Simulation summary

We ran DLPNO-CCSD(T)/CBS//B3LYP-D4 plus ωB97M-V/SMD solvation on Si-Si bond oxidation by H<sub>2</sub>O<sub>2</sub> in water (silicon cluster model SiH(SiH<sub>3</sub>)F-SiH<sub>3</sub>) (3 additional explicit water molecules, 1 M etchant, stepwise oxidation) (remark: this method missed its lab check; the change with temperature is unreliable) and found that its log10 of the Eyring rate constant per bond (s⁻¹) at 80 °C and 1 M etchant is -0.6.
When H<sub>3</sub>PO<sub>4</sub>-assisted aqueous Si–N bond hydrolysis at Si(OH)<sub>2</sub>-NH in the cyclic silicon nitride cluster model Si(OH)<sub>2</sub>NH(SiH<sub>2</sub>NH)<sub>2</sub> (3 added explicit waters, c(etchant) = 1 mol/L, along the associative path) is calculated with LC-ωPBE-D3(BJ)/SMD//B3LYP-D4 (remark: this method missed its lab check; the change with temperature is unreliable; ωB97M-V's Si-N barriers are far below those from measured etch rates), the log10 of the Eyring rate constant per bond (s⁻¹) at 80 °C and 1 M etchant is 5.6 and the log10 of the Eyring rate constant per bond (s⁻¹) at 160 °C and 1 M etchant is 5.1.